First-principles data

r2SCAN predicts that Si-site Hf at a full 60° dislocation in Si [Fd-3m] (Burgers vector 1/2⟨110⟩, line along ⟨110⟩, glide plane (111), core structure: glide set, with a 5/7 ring and its core atoms paired along the line, one defect per 15.4 Å of line) has a d$_{NN}$(Hf), bulk, q = 0 of 2.58 angstrom, a Lowdin charge of Hf, bulk defect in charge state 0 of 0.87 e and a relaxation volume Ω$_{rel}$ in the bulk for charge state 0 of 14.7 Å3.